- Co(0001) (clean surface), surface Co atom (bonded to H and 9 Co; level with the adsorbate-free surface's top heavy atom; one of 3 alike) beside reacted EtSH (split into C2H5S (on Co) and H (on Co)), coverage 1.19 × 10¹⁴ cm⁻²: PBEsol ΔSCF on r²SCAN+rVV10 geometries (remark: its lab check passed, but had no case like this; other products may be lower; about the mean of a spin-split line) core-level Co 2p3/2 binding-energy shift (relative to the substrate's own line) -0.17 eV
- bare CoSi2(111) slab whose topmost trilayer is Si–Co–Si, surface Co atom (bonded to H and 7 Si; 0.6 Å below the adsorbate-free surface's top heavy atom) beside reacted H2Se (split into HSe (on Co and Si) and H (on Co)), coverage 0.91 × 10¹⁴ cm⁻²: RPBE ΔSCF on r²SCAN+rVV10 geometries (remark: its lab check passed, but had no case like this; other products may be lower) core-level Co 2p3/2 binding-energy shift (relative to the substrate's own line) 0.00 eV